Formula	Symmetry	Functional	Volume [Å³/atom]
TaRu3	R-3m	DFT-PBEsol	14
TiZr2N	C2/m	DFT-r2SCAN	17
TaCuZn2	P4/mmm	DFT-PBEsol	14
SrScAgTe2Se	Cmc21	DFT-r2SCAN	28
W2Ru2Cu3Ni	Fmmm	DFT-HSE06	13
LaCo2GeN	Cmcm	DFT-r2SCAN	15
Cu2ZnIn2Se5	Cm	DFT-r2SCAN	24
ScIn2CrO6	R3	DFT-r2SCAN	12
La3Ni2Au2	P-1	DFT-PBEsol	23
Mn2CoNi12	C2/m	DFT-r2SCAN	11
Ba4AuPSeS	Pm	PET-OMAD-S (machine-learned potential)	34
Sr2Pd2Ag	P4/mbm	SevenNet-l3i5 (machine-learned potential)	26